{"compound": "amorphous SiO2 of low density", "system": "one CO molecule", "method": "rev-vdW-DF2 on r²SCAN+rVV10 geometries", "remark": "not checked against measurements; the glass is a bond-switching model", "activation energy for permeation, from the gas phase to the top of the easiest path through the glass (median of 5 cells) [eV]": -0.05, "5-cell median of the bottleneck energy on the easiest diffusion path through the glass, relative to the most stable site [eV]": 0.24}